Calculated properties

1. CoAsO2Cl (P21/m): r2SCAN+U cell volume per atom 15 Å³/atom